Calculated properties

Task: estimate the HSE result for Pb substituting for Ag in Ti$_2$Ag (space group No. 139) (1 out of 9).
Answer: ΔE$_{sub}$ 0.04 eV

Task: estimate the HSE result for Cd substituting for Pd (site 1 of 2) in MgPd$_2$Cu (space group No. 139) (1 out of 16) (remark: doubtful: it includes the strain energy of another functional's geometry).
Answer: ΔE$_{sub}$ 1.15 eV

Task: estimate the AM05 result for Al substituting for Si in Ba$_3$SiO$_5$ (space group No. 215) (1 out of 4) (remark: doubtful: it includes the strain energy of another functional's geometry).
Answer: ΔE$_{sub}$ 2.39 eV

Q: What does r²SCAN give for Ca substituting for Pt in A15 Nb$_3$Pt (1 out of 8)?
A: The ΔE$_{sub}$ is 5.04 eV.

Task: estimate the optB86b-vdW result for Hg substituting for Zn in chalcopyrite ZnSiAs2 (space group I-42d) (1 in 16) (remark: doubtful: it includes the strain energy of another functional's geometry).
Answer: ΔE$_{sub}$ 0.96 eV

Task: estimate the TM result for Lu substituting for Hf (4-fold site) in Hf3Si2 (space group P4/mbm) (1 in 24) (remark: doubtful: it includes the strain energy of another functional's geometry).
Answer: ΔE$_{sub}$ 0.69 eV

Task: estimate the optB88-vdW result for Ta substituting for Ca (12-fold site) in Ca$_3$Zn$_2$Ga$_9$ (space group No. 12) (1 out of 6) (remark: doubtful: it includes the strain energy of another functional's geometry).
Answer: ΔE$_{sub}$ 3.50 eV

Q: What does GGA-PBEsol give for Nb substituting for Ta in HfZrTaSi$_6$ (space group No. 3) (1 out of 4)?
A: The ΔE$_{sub}$ is -0.20 eV.

Task: estimate the MS0 result for Cd substituting for Tl in LuTlS2 (space group R-3m) (1 in 7) (remark: doubtful: it includes the strain energy of another functional's geometry).
Answer: ΔE$_{sub}$ 1.33 eV

Task: estimate the GGA-PBEsol result for In substituting for Pd in Pd$_2$Sn$_3$ (space group No. 194) (1 out of 12) (remark: doubtful).
Answer: ΔE$_{sub}$ 1.56 eV

Task: estimate the GGA-PBEsol result for Cr substituting for Pt in Sr$_3$CuPtO$_6$ (space group No. 15) (1 out of 4) (remark: not the ground state).
Answer: ΔE$_{sub}$ -3.50 eV

Task: estimate the SevenNet-l3i5 (machine-learned potential) result for Ga substituting for Pt in Sr2PtPd3 (space group R-3m) (1 in 4).
Answer: ΔE$_{sub}$ 0.02 eV

Q: What does r2SCAN+rVV10 give for Au substituting for Cd in CdHgTe2 (space group I-42d) (1 in 8)?
A: The ΔE$_{sub}$ is 1.47 eV.

Q: What does DFT-LDA give for Sc substituting for Pt in 1T-PtS$_2$ (space group No. 164) (1 out of 9) (remark: doubtful: it includes the strain energy of another functional's geometry)?
A: The ΔE$_{sub}$ is -2.37 eV.

Q: What does BLYP give for Bi substituting for Te (site 1 of 7) in Cd$_8$SeTe$_7$ (space group No. 156) (1 out of 21) (remark: doubtful: it includes the strain energy of another functional's geometry)?
A: The ΔE$_{sub}$ is 1.76 eV.

Q: What does DFT-LDA give for Hf substituting for Pu in PuH$_3$ (space group No. 164) (1 out of 12)?
A: The ΔE$_{sub}$ is -0.63 eV.

Q: What does HSE give for Cu substituting for Au in SrMgAu$_2$Ge$_2$ (space group No. 12) (1 out of 8) (remark: doubtful)?
A: The ΔE$_{sub}$ is 0.54 eV.

Q: What does HSE give for La substituting for Ca in Ca$_2$MgCu$_4$Si$_3$ (space group No. 21) (1 out of 6)?
A: The ΔE$_{sub}$ is -1.05 eV.

Q: What does GGA-PBEsol give for Ta substituting for Ti in TiNb2Ga2 (space group P4/mbm) (1 in 6)?
A: The ΔE$_{sub}$ is -0.03 eV.

Task: estimate the r²SCAN result for Al substituting for B in La$_2$Pd$_6$B (space group No. 166) (1 out of 4).
Answer: ΔE$_{sub}$ -1.24 eV

Task: estimate the r2SCAN-L result for As substituting for Te (site 4 of 4) in NbMo$_2$ReTe$_8$ (space group No. 25) (1 out of 32) (remark: doubtful: it includes the strain energy of another functional's geometry).
Answer: ΔE$_{sub}$ 0.79 eV

Task: estimate the r²SCAN result for Zn substituting for Ge in full-Heusler MnCo$_2$Ge (1 out of 8).
Answer: ΔE$_{sub}$ 1.05 eV

Task: estimate the r²SCAN result for Ge substituting for Si in Sc$_4$Ga$_3$Si (space group No. 25) (1 out of 4).
Answer: ΔE$_{sub}$ -0.16 eV

Task: estimate the GGA-PBEsol result for Re substituting for Sr in infinite-layer SrCuO2 (space group P4/mmm) (1 in 8) (remark: doubtful).
Answer: ΔE$_{sub}$ 4.77 eV